Simulation summary

compound; space group; method; remark; effective mass of electrons [m0]
Fr2Na3I5; C2/m, No. 12; HLE17; -; 0.36
ordered Ga0.4Al0.6N; R3m, No. 160; PBEsol; -; 0.24
Tl4H2SeSBr2; Pm, No. 6; PBEsol; -; 0.27
Au2HgSiS3Te; Cm, No. 8; r2SCAN+D3(BJ)-ATM; doubtful: it relaxed to a cell whose proportions differ from the given one's by over 8%; 0.40
MgLu2SnO6; R-3; HSE06; -; 0.37
CsRbTlInO4; P2/m, No. 10; r2SCAN+D4; -; 0.32
BaAs; P-62m, No. 189; r2SCAN; -; 0.28
Mg2AgAlSe4; I-42m; LDA; -; 0.15
Ti2Pt2GeSi; R3m, No. 160; PBEsol; -; 0.53
Mg2Zn4SSe2Te3; Pm, No. 6; r2SCAN-L; -; 0.17
GaB4AsP3Sb; P1, No. 1; PBEsol; doubtful; 0.31
NaLuPo2; R-3m, No. 166; TASK; -; 0.46
Ca2PtSe; P4/mmm, No. 123; TASK; -; 0.23
KRbLaYTe4; P2/m, No. 10; r2SCAN+D3(BJ)-ATM; doubtful; 0.53
MgZnAsI; R-3m, No. 166; mTASK; doubtful; 0.17
GaAlB2As4; Cm; PBEsol; -; 0.35